formula	system	method	remark	Ru 3d5/2 chemical shift referenced to the substrate's own Ru 3d5/2 line [eV]
pristine RuAl(110)	surface Ru atom (bonded to H, 6 Al and 4 Ru; 0.1 Å above the adsorbate-free surface's top heavy atom) beside intact adsorbed Pt(MeCp)Me3, 1.00 nm⁻² coverage	PBEsol ΔSCF on r2SCAN+rVV10 geometries	its lab check passed, but had no case like this; partly dissociated, with a bond stretched by over 18%; at best metastable, as a reacted form is lower	-0.12